Relaxed structures from a DFT study of Ti substituting for Co at the coincidence interface of Si-terminated CoSi2(111) with Si-terminated 3C-SiC(111)

They can include metastable forms and reference structures, such as a clean host or a free molecule. Learned potentials proposed many of the starting structures, and made any amorphous part.

A slab (C52Co35Si124Ti, net moment 1 μB), relaxed in r2SCAN with the first 53 atoms held:
212
Lattice="11.2757 0 0 -5.6379 9.765 0 0 0 33.52" pbc="T T F"
Si 0.004 0 13.895
Si 6.061 1.487 14.012
Si 0.769 2.977 14.017
Si 3.901 3.776 14.012
Si 6.963 4.503 14.012
Si -1.332 5.278 14.03
Si 1.738 5.97 14.03
Si -3.438 7.615 14.017
Si -0.395 8.283 14.03
Si 2.681 8.939 14.017
Si 2.999 0.852 14.07
Si 9.044 2.168 14.07
Si 4.882 6.745 14.07
C 9.593 0.386 14.632
C 1.181 1.268 14.632
C -0.994 3.494 14.591
C 2.13 4.197 14.561
C -3.062 5.826 14.561
C 3.115 7.154 14.591
C 6.151 8.112 14.632
C -2.11 8.883 14.591
C 0.944 9.508 14.561
C 4.352 2.074 14.696
C 7.309 2.729 14.696
C 5.264 4.963 14.696
C 0.004 6.51 14.671
Si 5.642 3.255 16.244
Si 0.004 0 16.348
Si -1.45 3.329 16.417
Si 2.08 3.745 16.365
Si -3.429 6.095 16.365
Si 3.485 6.842 16.417
Si -2.024 9.36 16.417
Si 1.361 9.69 16.365
Si 0.004 6.51 16.596
Co 0.56 2.131 16.913
Co 3.724 2.077 16.869
Co 7.621 2.183 16.869
Co 5.58 5.505 16.869
Co -4.067 8.218 16.913
Co 3.518 9.182 16.913
Co -1.726 5.23 17.536
Co 1.977 5.653 17.536
Co -0.24 8.648 17.536
Si 2.005 0.775 17.835
Si 9.608 1.346 17.835
Si 5.312 7.645 17.835
Si 5.624 1.184 17.851
Si 0.259 4.25 17.872
Si 3.857 4.306 17.851
Si 7.444 4.276 17.851
Si -2.081 7.419 17.872
Si 1.834 7.861 17.872
Ti 4.331 1.995 4.787
Si 0.007 0.003 6.515
Si 3.031 0.745 6.452
Si 6.089 1.499 6.478
Si 9.114 2.253 6.511
Si 0.903 3.004 6.506
Si 3.906 3.776 6.481
Si 6.93 4.492 6.522
Si -1.297 5.256 6.496
Si 1.736 6.011 6.504
Si 4.778 6.762 6.516
Si -3.457 7.507 6.511
Si -0.437 8.287 6.5
Si 2.592 9.01 6.511
C 9.539 0.494 7.089
C 1.302 1.251 7.104
C 4.344 2.012 7.136
C 7.389 2.75 7.111
C -0.847 3.504 7.076
C 2.175 4.271 7.112
C 5.21 5.02 7.114
C -3.032 5.747 7.093
C -0.002 6.521 7.077
C 3.039 7.26 7.092
C 6.083 8.013 7.093
C -2.17 8.762 7.102
C 0.87 9.514 7.113
Si 9.538 0.494 8.996
Si 1.302 1.26 8.998
Si 4.334 2.005 8.993
Si 7.378 2.748 9.009
Si -0.86 3.507 8.989
Si 2.175 4.266 9.009
Si 5.213 5.012 9.011
Si -3.024 5.753 9.004
Si 0.001 6.513 8.99
Si 3.039 7.258 8.997
Si 6.086 8.012 8.999
Si -2.165 8.767 8.996
Si 0.862 9.512 9.01
C 4.764 0.252 9.626
C 7.804 0.99 9.62
C -0.443 1.755 9.597
C 2.599 2.515 9.62
C 5.642 3.254 9.615
C 8.685 3.998 9.62
C 0.433 4.763 9.607
C 3.479 5.517 9.627
C 6.524 6.261 9.618
C -1.727 7.013 9.608
C 1.303 7.756 9.61
C 4.345 8.502 9.597
C -3.892 9.275 9.601
Si 4.755 0.256 11.524
Si 7.801 0.972 11.516
Si -0.454 1.755 11.487
Si 2.584 2.527 11.514
Si 5.642 3.255 11.505
Si 8.684 3.988 11.524
Si 0.425 4.761 11.506
Si 3.487 5.522 11.527
Si 6.541 6.268 11.516
Si -1.722 7.019 11.507
Si 1.307 7.749 11.508
Si 4.352 8.493 11.489
Si -3.887 9.285 11.489
C 0.003 0.001 12.041
C 3.018 0.794 12.148
C 6.059 1.499 12.125
C 9.085 2.214 12.147
C 0.829 3.008 12.114
C 3.913 3.772 12.125
C 6.955 4.494 12.123
C -1.302 5.266 12.131
C 1.734 6.001 12.132
C 4.823 6.758 12.147
C -3.442 7.547 12.115
C -0.421 8.263 12.132
C 2.624 8.976 12.114
Si 0.163 2.136 19.315
Si 3.754 2.136 19.293
Si 7.546 2.179 19.301
Si 5.611 5.444 19.302
Si -3.862 8.555 19.315
Si 3.703 8.829 19.314
Si 1.869 5.36 19.684
Si -1.934 5.457 19.687
Si 0.047 8.701 19.686
Co 1.945 0.959 20.086
Co 5.676 1.134 20.127
Co 9.474 1.197 20.081
Co 3.78 4.276 20.124
Co 7.441 4.341 20.138
Co 1.931 7.578 20.146
Co 5.5 7.604 20.081
Co -0.037 4.289 20.16
Co -1.902 7.653 20.169
Si 7.588 0.061 20.935
Si 7.422 6.537 20.939
Si -5.637 9.763 20.916
Si 3.807 0.041 21.017
Si 1.9 3.156 20.951
Si 5.631 3.249 20.997
Si 9.33 3.276 20.997
Si 3.767 6.445 20.99
Si -0.006 6.505 21.006
Si 1.886 1.051 22.43
Si 9.418 1.098 22.437
Si 5.61 7.6 22.437
Si 5.657 1.094 22.464
Si 0.003 4.319 22.497
Si 3.762 4.324 22.459
Si 7.487 4.332 22.491
Si -1.885 7.618 22.505
Si 1.892 7.591 22.477
Co 7.536 0.002 23.213
Co 1.892 3.22 23.243
Co 0.003 6.507 23.249
Co 3.756 6.486 23.25
Co 7.499 6.523 23.213
Co -5.634 9.763 23.216
Co 3.779 0.032 23.298
Co 5.615 3.241 23.297
Co 9.383 3.256 23.252
Si -0.018 2.166 24.028
Si 7.529 2.164 24.041
Si -1.887 5.434 24.036
Si 1.868 5.415 24.043
Si 5.644 5.435 24.041
Si -3.758 8.675 24.03
Si 0.021 8.666 24.047
Si 3.765 8.668 24.008
Si 3.755 2.171 24.059
Si 1.898 3.235 25.54
Si 9.396 3.237 25.547
Si 0.016 6.508 25.543
Si 3.757 6.524 25.536
Si 7.503 6.515 25.53
Si 1.903 9.748 25.521
Si 5.62 9.749 25.52
Si 3.767 0.013 25.573
Si 5.614 3.237 25.58
Co 0.032 2.187 26.325
Co 7.487 2.184 26.336
Co -1.885 5.423 26.319
Co 1.876 5.368 26.343
Co 5.648 5.383 26.336
Co -3.724 8.686 26.327
Co -0.024 8.685 26.347
Co 3.763 8.676 26.286
Si 1.745 0.999 26.983
Si 5.785 0.991 27.006
Si 9.401 1.089 26.966
Si -0.052 4.36 26.978
Si 7.564 4.36 26.977
Si 3.763 4.498 27.004
Si -1.875 7.539 26.981
Si 1.878 7.576 26.979
Si 5.649 7.585 26.968

A slab (C52Co35Si124Ti, net moment 1 μB), relaxed in r2SCAN with the first 53 atoms held:
212
Lattice="11.2757 0 0 -5.6379 9.765 0 0 0 33.52" pbc="T T F"
Si 0.004 0 13.895
Si 6.061 1.487 14.012
Si 0.769 2.977 14.017
Si 3.901 3.776 14.012
Si 6.963 4.503 14.012
Si -1.332 5.278 14.03
Si 1.738 5.97 14.03
Si -3.438 7.615 14.017
Si -0.395 8.283 14.03
Si 2.681 8.939 14.017
Si 2.999 0.852 14.07
Si 9.044 2.168 14.07
Si 4.882 6.745 14.07
C 9.593 0.386 14.632
C 1.181 1.268 14.632
C -0.994 3.494 14.591
C 2.13 4.197 14.561
C -3.062 5.826 14.561
C 3.115 7.154 14.591
C 6.151 8.112 14.632
C -2.11 8.883 14.591
C 0.944 9.508 14.561
C 4.352 2.074 14.696
C 7.309 2.729 14.696
C 5.264 4.963 14.696
C 0.004 6.51 14.671
Si 5.642 3.255 16.244
Si 0.004 0 16.348
Si -1.45 3.329 16.417
Si 2.08 3.745 16.365
Si -3.429 6.095 16.365
Si 3.485 6.842 16.417
Si -2.024 9.36 16.417
Si 1.361 9.69 16.365
Si 0.004 6.51 16.596
Co 0.56 2.131 16.913
Co 3.724 2.077 16.869
Co 7.621 2.183 16.869
Co 5.58 5.505 16.869
Co -4.067 8.218 16.913
Co 3.518 9.182 16.913
Co -1.726 5.23 17.536
Co 1.977 5.653 17.536
Co -0.24 8.648 17.536
Si 2.005 0.775 17.835
Si 9.608 1.346 17.835
Si 5.312 7.645 17.835
Si 5.624 1.184 17.851
Si 0.259 4.25 17.872
Si 3.857 4.306 17.851
Si 7.444 4.276 17.851
Si -2.081 7.419 17.872
Si 1.834 7.861 17.872
Si 3.037 0.752 6.504
Si 6.074 1.502 6.512
Si 9.109 2.252 6.503
Si 0.878 3.01 6.503
Si 3.914 3.759 6.513
Si 6.946 4.509 6.514
Si -1.298 5.26 6.5
Si 1.739 6.007 6.501
Si 4.776 6.758 6.506
Si -3.462 7.508 6.505
Si -0.429 8.263 6.5
Si 2.598 9.009 6.505
Si 5.637 9.764 6.504
C 9.538 0.496 7.091
C 1.3 1.254 7.091
C 4.338 2.002 7.103
C 7.377 2.754 7.103
C -0.862 3.506 7.087
C 2.179 4.259 7.102
C 5.213 5.01 7.108
C -3.026 5.757 7.104
C 0.006 6.51 7.09
C 3.04 7.257 7.092
C 6.08 8.011 7.092
C -2.161 8.764 7.091
C 0.868 9.514 7.103
Si 9.538 0.494 8.994
Si 1.3 1.259 8.994
Si 4.335 2.005 9.007
Si 7.377 2.749 9.007
Si -0.865 3.506 8.991
Si 2.173 4.264 9.006
Si 5.214 5.011 9.01
Si -3.024 5.756 9.007
Si 0.005 6.51 8.994
Si 3.04 7.258 8.994
Si 6.084 8.012 8.995
Si -2.161 8.765 8.994
Si 0.865 9.51 9.006
C 4.766 0.251 9.623
C 7.803 0.992 9.617
C -0.443 1.754 9.595
C 2.598 2.514 9.616
C 5.641 3.255 9.615
C 8.682 3.998 9.622
C 0.434 4.76 9.608
C 3.478 5.516 9.624
C 6.522 6.261 9.618
C -1.725 7.013 9.61
C 1.305 7.757 9.61
C 4.345 8.502 9.596
C -3.891 9.274 9.596
Si 4.756 0.255 11.525
Si 7.801 0.972 11.515
Si -0.453 1.753 11.487
Si 2.584 2.526 11.515
Si 5.641 3.255 11.508
Si 8.683 3.988 11.525
Si 0.425 4.761 11.507
Si 3.486 5.522 11.525
Si 6.539 6.268 11.516
Si -1.722 7.02 11.508
Si 1.308 7.75 11.508
Si 4.352 8.493 11.488
Si -3.887 9.284 11.487
C 0.004 0 12.04
C 3.019 0.794 12.146
C 6.059 1.499 12.123
C 9.085 2.214 12.145
C 0.829 3.007 12.113
C 3.912 3.772 12.123
C 6.954 4.494 12.123
C -1.302 5.266 12.13
C 1.734 6.001 12.13
C 4.822 6.758 12.146
C -3.442 7.547 12.114
C -0.421 8.263 12.131
C 2.625 8.976 12.113
Si 0.172 2.139 19.311
Si 3.756 2.138 19.301
Si 7.555 2.179 19.31
Si 5.621 5.442 19.295
Si -3.859 8.552 19.301
Si 3.705 8.839 19.304
Si 1.881 5.357 19.68
Si -1.916 5.457 19.683
Si 0.069 8.689 19.686
Co 1.948 0.954 20.092
Co 5.675 1.123 20.125
Co 9.489 1.194 20.098
Co 3.794 4.282 20.135
Co 7.463 4.354 20.142
Co 5.504 7.606 20.071
Co -0.03 4.293 20.154
Co -1.894 7.649 20.16
Co 1.953 7.573 20.159
Si 0.012 0.017 20.948
Si 7.594 0.064 20.935
Si 1.907 3.157 20.947
Si 3.815 0.038 21.018
Si 5.648 3.238 20.975
Si 9.351 3.275 21.009
Si 3.768 6.437 21.012
Si 0.01 6.504 21.006
Si 7.453 6.532 20.955
Si 5.613 7.61 22.301
Si 1.886 1.061 22.434
Si 9.443 1.114 22.45
Si 5.647 1.084 22.48
Si 0.007 4.318 22.483
Si 3.764 4.317 22.474
Si 7.528 4.337 22.482
Si -1.873 7.584 22.482
Si 1.9 7.581 22.484
Co 7.527 0.015 23.206
Co 1.889 3.226 23.231
Co 5.647 3.22 23.253
Co -1.872 3.266 23.278
Co 0.011 6.506 23.259
Co 3.799 6.508 23.312
Co 7.49 6.536 23.276
Co -5.617 9.736 23.294
Co -1.855 9.762 23.3
Si 7.535 2.165 24.049
Si 5.656 5.26 24.025
Si 1.87 5.395 24.039
Si -3.63 8.75 24.028
Si 3.645 8.762 24.005
Si 0.002 2.178 24.057
Si 3.775 2.167 24.066
Si -1.866 5.425 24.061
Si 0.038 8.679 24.058
Ti 5.638 7.584 24.823
Si 1.885 3.262 25.542
Si 0.028 0.13 25.65
Si -1.84 3.273 25.577
Si 5.651 3.255 25.589
Si 3.618 6.413 25.608
Si 0.027 6.49 25.552
Si -1.874 9.752 25.619
Si 1.901 9.763 25.561
Si -3.626 6.46 25.65
Co 7.538 2.169 26.331
Co 3.791 2.146 26.361
Co 0.017 2.167 26.389
Co -1.87 5.433 26.396
Co 1.864 5.396 26.358
Co 5.674 5.469 26.387
Co 0.017 8.706 26.357
Co 3.825 8.669 26.374
Si 5.7 1.105 26.997
Si 9.36 1.112 27.004
Si 1.922 1.252 27.047
Si 3.769 4.3 27.014
Si 7.534 4.276 27.009
Si 1.866 7.602 27.006
Si 0.001 4.333 27.053
Si -1.69 7.535 27.053
Si 5.119 7.287 27.496

A slab (C52Co35Si124Ti, net moment 1 μB), relaxed in r2SCAN with the first 53 atoms held:
212
Lattice="11.2757 0 0 -5.6379 9.765 0 0 0 33.52" pbc="T T F"
Si 0.004 0 13.895
Si 6.061 1.487 14.012
Si 0.769 2.977 14.017
Si 3.901 3.776 14.012
Si 6.963 4.503 14.012
Si -1.332 5.278 14.03
Si 1.738 5.97 14.03
Si -3.438 7.615 14.017
Si -0.395 8.283 14.03
Si 2.681 8.939 14.017
Si 2.999 0.852 14.07
Si 9.044 2.168 14.07
Si 4.882 6.745 14.07
C 9.593 0.386 14.632
C 1.181 1.268 14.632
C -0.994 3.494 14.591
C 2.13 4.197 14.561
C -3.062 5.826 14.561
C 3.115 7.154 14.591
C 6.151 8.112 14.632
C -2.11 8.883 14.591
C 0.944 9.508 14.561
C 4.352 2.074 14.696
C 7.309 2.729 14.696
C 5.264 4.963 14.696
C 0.004 6.51 14.671
Si 5.642 3.255 16.244
Si 0.004 0 16.348
Si -1.45 3.329 16.417
Si 2.08 3.745 16.365
Si -3.429 6.095 16.365
Si 3.485 6.842 16.417
Si -2.024 9.36 16.417
Si 1.361 9.69 16.365
Si 0.004 6.51 16.596
Co 0.56 2.131 16.913
Co 3.724 2.077 16.869
Co 7.621 2.183 16.869
Co 5.58 5.505 16.869
Co -4.067 8.218 16.913
Co 3.518 9.182 16.913
Co -1.726 5.23 17.536
Co 1.977 5.653 17.536
Co -0.24 8.648 17.536
Si 2.005 0.775 17.835
Si 9.608 1.346 17.835
Si 5.312 7.645 17.835
Si 5.624 1.184 17.851
Si 0.259 4.25 17.872
Si 3.857 4.306 17.851
Si 7.444 4.276 17.851
Si -2.081 7.419 17.872
Si 1.834 7.861 17.872
Si 3.037 0.752 6.504
Si 6.074 1.502 6.512
Si 9.109 2.252 6.503
Si 0.878 3.01 6.503
Si 3.913 3.759 6.513
Si 6.946 4.509 6.514
Si -1.298 5.26 6.5
Si 1.739 6.007 6.501
Si 4.776 6.758 6.506
Si -3.462 7.508 6.505
Si -0.429 8.263 6.5
Si 2.598 9.009 6.505
Si 5.637 9.764 6.504
C 9.538 0.496 7.091
C 1.3 1.254 7.091
C 4.338 2.002 7.103
C 7.377 2.754 7.103
C -0.862 3.506 7.087
C 2.179 4.259 7.102
C 5.213 5.01 7.108
C -3.026 5.757 7.104
C 0.006 6.51 7.09
C 3.04 7.257 7.092
C 6.08 8.011 7.093
C -2.162 8.764 7.091
C 0.868 9.514 7.103
Si 9.538 0.494 8.994
Si 1.3 1.259 8.994
Si 4.334 2.005 9.007
Si 7.376 2.749 9.007
Si -0.865 3.506 8.991
Si 2.173 4.264 9.006
Si 5.214 5.011 9.01
Si -3.024 5.756 9.007
Si 0.004 6.51 8.994
Si 3.04 7.258 8.994
Si 6.084 8.012 8.995
Si -2.162 8.765 8.994
Si 0.864 9.51 9.006
C 4.766 0.251 9.623
C 7.803 0.991 9.617
C -0.443 1.754 9.595
C 2.598 2.514 9.616
C 5.641 3.254 9.615
C 8.682 3.998 9.622
C 0.433 4.76 9.608
C 3.478 5.516 9.624
C 6.522 6.261 9.618
C -1.725 7.013 9.61
C 1.304 7.757 9.61
C 4.345 8.502 9.596
C -3.891 9.274 9.596
Si 4.756 0.255 11.525
Si 7.801 0.972 11.515
Si -0.454 1.753 11.487
Si 2.584 2.526 11.515
Si 5.642 3.255 11.508
Si 8.683 3.988 11.525
Si 0.425 4.761 11.507
Si 3.486 5.522 11.525
Si 6.539 6.268 11.516
Si -1.722 7.02 11.508
Si 1.308 7.75 11.508
Si 4.352 8.493 11.488
Si -3.887 9.284 11.487
C 0.004 0 12.04
C 3.019 0.794 12.146
C 6.059 1.499 12.123
C 9.085 2.214 12.145
C 0.829 3.007 12.113
C 3.912 3.772 12.123
C 6.954 4.494 12.123
C -1.302 5.266 12.13
C 1.734 6.001 12.13
C 4.822 6.758 12.146
C -3.442 7.547 12.114
C -0.421 8.263 12.131
C 2.624 8.976 12.113
Si 0.158 2.137 19.312
Si 3.747 2.139 19.292
Si 7.541 2.18 19.301
Si 5.61 5.45 19.299
Si -3.874 8.552 19.311
Si 3.697 8.831 19.317
Si 1.845 5.376 19.686
Si -1.947 5.483 19.686
Si 0.03 8.7 19.692
Co 1.939 0.955 20.082
Co 5.666 1.133 20.121
Co 9.469 1.199 20.088
Co -0.062 4.3 20.142
Co 3.763 4.293 20.103
Co 7.443 4.348 20.129
Co 5.491 7.607 20.088
Co 1.92 7.589 20.156
Co -1.922 7.668 20.195
Si 11.273 0.001 20.926
Si 7.578 0.068 20.939
Si 1.887 3.161 20.922
Si 3.799 0.055 21.047
Si 5.619 3.258 20.965
Si 9.323 3.28 21.004
Si -0.021 6.514 21.016
Si 3.757 6.454 20.999
Si 7.409 6.54 20.955
Si 1.875 1.059 22.427
Si 9.409 1.107 22.439
Si 3.751 4.319 22.44
Si 5.597 7.605 22.444
Si 5.642 1.106 22.465
Si -0.026 4.328 22.474
Si 7.491 4.341 22.473
Si -1.901 7.635 22.537
Si 1.88 7.6 22.488
Co -0.002 0.005 23.232
Co 7.519 0.013 23.222
Co 1.863 3.235 23.185
Co 5.62 3.255 23.24
Co 7.477 6.519 23.238
Co 3.764 0.069 23.337
Co 9.374 3.263 23.273
Co -0.002 6.506 23.266
Co 3.745 6.48 23.266
Si -0.018 2.164 24.03
Si 7.509 2.168 24.041
Si 1.866 5.41 24.047
Si -3.761 8.688 24.044
Si 3.753 8.688 24.001
Si -1.899 5.444 24.052
Si 5.621 5.419 24.061
Si 0.001 8.682 24.058
Si 3.742 2.229 24.163
Si 1.811 3.258 25.422
Si -0.002 0.008 25.541
Si 7.507 0.008 25.538
Si 5.68 3.242 25.479
Si 3.742 6.532 25.506
Si 3.748 0.101 25.646
Si 9.395 3.243 25.558
Si 0.024 6.488 25.567
Si 7.467 6.479 25.557
Co -1.896 5.438 26.343
Co -3.762 8.637 26.318
Co -0.012 8.656 26.335
Co 3.752 8.695 26.275
Co 0.04 2.187 26.358
Co 7.493 2.175 26.353
Co 1.918 5.316 26.412
Co 5.574 5.322 26.423
Si 5.615 7.585 26.948
Si 9.403 1.097 26.977
Ti 3.711 2.688 26.988
Si -0.087 4.363 26.98
Si 7.575 4.351 26.974
Si -1.883 7.577 26.962
Si 1.882 7.584 26.958
Si 1.8 0.933 27.079
Si 5.686 0.978 27.069
Si 3.743 5.21 27.593

A slab (C52Co35Si124Ti, net moment 1 μB), relaxed in r2SCAN with the first 53 atoms held:
212
Lattice="11.2757 0 0 -5.6379 9.765 0 0 0 33.52" pbc="T T F"
Si 0.004 0 13.895
Si 6.061 1.487 14.012
Si 0.769 2.977 14.017
Si 3.901 3.776 14.012
Si 6.963 4.503 14.012
Si -1.332 5.278 14.03
Si 1.738 5.97 14.03
Si -3.438 7.615 14.017
Si -0.395 8.283 14.03
Si 2.681 8.939 14.017
Si 2.999 0.852 14.07
Si 9.044 2.168 14.07
Si 4.882 6.745 14.07
C 9.593 0.386 14.632
C 1.181 1.268 14.632
C -0.994 3.494 14.591
C 2.13 4.197 14.561
C -3.062 5.826 14.561
C 3.115 7.154 14.591
C 6.151 8.112 14.632
C -2.11 8.883 14.591
C 0.944 9.508 14.561
C 4.352 2.074 14.696
C 7.309 2.729 14.696
C 5.264 4.963 14.696
C 0.004 6.51 14.671
Si 5.642 3.255 16.244
Si 0.004 0 16.348
Si -1.45 3.329 16.417
Si 2.08 3.745 16.365
Si -3.429 6.095 16.365
Si 3.485 6.842 16.417
Si -2.024 9.36 16.417
Si 1.361 9.69 16.365
Si 0.004 6.51 16.596
Co 0.56 2.131 16.913
Co 3.724 2.077 16.869
Co 7.621 2.183 16.869
Co 5.58 5.505 16.869
Co -4.067 8.218 16.913
Co 3.518 9.182 16.913
Co -1.726 5.23 17.536
Co 1.977 5.653 17.536
Co -0.24 8.648 17.536
Si 2.005 0.775 17.835
Si 9.608 1.346 17.835
Si 5.312 7.645 17.835
Si 5.624 1.184 17.851
Si 0.259 4.25 17.872
Si 3.857 4.306 17.851
Si 7.444 4.276 17.851
Si -2.081 7.419 17.872
Si 1.834 7.861 17.872
Si 0 -0.001 6.504
Si 3.037 0.752 6.504
Si 6.075 1.502 6.512
Si 9.11 2.252 6.503
Si 0.878 3.01 6.503
Si 3.914 3.759 6.513
Si 6.946 4.509 6.514
Si -1.297 5.26 6.5
Si 1.74 6.007 6.501
Si 4.777 6.759 6.506
Si -3.461 7.508 6.505
Si -0.428 8.264 6.5
Si 2.599 9.009 6.505
C 9.538 0.496 7.092
C 1.301 1.254 7.091
C 4.338 2.002 7.103
C 7.377 2.755 7.103
C -0.861 3.506 7.087
C 2.179 4.26 7.102
C 5.214 5.01 7.108
C -3.026 5.757 7.104
C 0.007 6.51 7.09
C 3.041 7.258 7.092
C 6.081 8.011 7.093
C -2.161 8.764 7.091
C 0.869 9.514 7.103
Si 9.539 0.494 8.994
Si 1.3 1.259 8.994
Si 4.335 2.005 9.007
Si 7.377 2.75 9.007
Si -0.864 3.506 8.991
Si 2.174 4.265 9.006
Si 5.214 5.011 9.01
Si -3.023 5.756 9.007
Si 0.005 6.51 8.994
Si 3.04 7.258 8.994
Si 6.085 8.012 8.995
Si -2.161 8.765 8.994
Si 0.865 9.511 9.006
C 4.766 0.251 9.623
C 7.804 0.992 9.617
C -0.443 1.755 9.595
C 2.599 2.514 9.616
C 5.641 3.255 9.615
C 8.683 3.998 9.622
C 0.434 4.76 9.608
C 3.479 5.516 9.624
C 6.523 6.261 9.618
C -1.725 7.013 9.61
C 1.305 7.757 9.61
C 4.345 8.502 9.596
C -3.89 9.274 9.596
Si 4.756 0.255 11.525
Si 7.802 0.972 11.515
Si -0.453 1.753 11.487
Si 2.584 2.526 11.515
Si 5.642 3.255 11.508
Si 8.683 3.988 11.525
Si 0.426 4.761 11.507
Si 3.487 5.523 11.525
Si 6.54 6.268 11.516
Si -1.722 7.02 11.508
Si 1.308 7.75 11.508
Si 4.352 8.493 11.487
Si -3.887 9.284 11.487
C 0.004 0 12.04
C 3.019 0.794 12.146
C 6.059 1.5 12.123
C 9.085 2.214 12.146
C 0.829 3.007 12.113
C 3.912 3.772 12.123
C 6.954 4.494 12.123
C -1.302 5.266 12.13
C 1.734 6.001 12.131
C 4.822 6.758 12.146
C -3.442 7.547 12.114
C -0.42 8.263 12.131
C 2.625 8.976 12.113
Si 0.155 2.141 19.304
Si 3.75 2.146 19.295
Si 7.539 2.184 19.297
Si 5.605 5.446 19.303
Si -3.863 8.57 19.318
Si 3.698 8.833 19.328
Si 1.85 5.377 19.681
Si -1.966 5.484 19.678
Si 0.037 8.723 19.682
Co 1.932 0.983 20.091
Co 5.669 1.15 20.128
Co 9.464 1.211 20.098
Co -0.08 4.307 20.118
Co 3.757 4.29 20.127
Co 7.444 4.35 20.14
Co 5.507 7.606 20.083
Co 1.907 7.586 20.171
Co -1.907 7.659 20.169
Si 11.27 0 20.92
Si 7.577 0.073 20.948
Si 1.894 3.165 20.947
Si 7.41 6.55 20.945
Si 3.798 0.054 21.002
Si 5.62 3.265 20.985
Si 9.308 3.273 21.026
Si -0.02 6.534 21.017
Si 3.765 6.468 20.987
Si -0.014 4.322 22.332
Si 1.891 1.062 22.438
Si 5.606 7.612 22.441
Si 5.643 1.11 22.468
Si 9.395 1.12 22.45
Si 3.764 4.325 22.466
Si 7.48 4.338 22.473
Si -1.892 7.636 22.483
Si 1.88 7.621 22.496
Co 7.526 0.021 23.234
Co 7.486 6.537 23.233
Co 5.632 9.754 23.215
Co 3.771 0.016 23.27
Co -1.879 3.301 23.334
Co 1.838 3.262 23.26
Co 5.631 3.264 23.273
Co -0.016 6.485 23.304
Co 3.77 6.513 23.25
Si -0.014 2.029 24.004
Si 3.771 2.168 24.036
Si -2.019 5.521 24.007
Si 1.996 5.497 24.012
Si -3.769 8.705 24.041
Si 3.76 8.684 24.034
Si 7.504 2.169 24.064
Si 5.622 5.439 24.056
Si 0.015 8.703 24.056
Ti -0.017 4.349 24.855
Si -0.003 0.01 25.558
Si 3.768 0.032 25.552
Si 7.494 0.023 25.554
Si 2.023 3.174 25.573
Si 5.62 3.245 25.563
Si -3.761 6.521 25.57
Si 3.752 6.511 25.574
Si 9.262 3.202 25.679
Si -0.013 6.66 25.659
Co -3.778 8.661 26.342
Co 3.752 8.691 26.316
Co -0.018 2.22 26.38
Co 3.775 2.17 26.355
Co 7.502 2.167 26.397
Co 1.825 5.416 26.388
Co 5.657 5.462 26.356
Co 0.005 8.697 26.393
Si 9.392 1.026 27.007
Si 1.882 1.053 26.996
Si 3.791 4.367 27.004
Si 1.935 7.634 27.008
Si 5.591 7.633 26.98
Si -1.904 7.797 27.049
Si 5.633 1.089 27.054
Si 7.345 4.274 27.057
Si 0.558 4.014 27.506
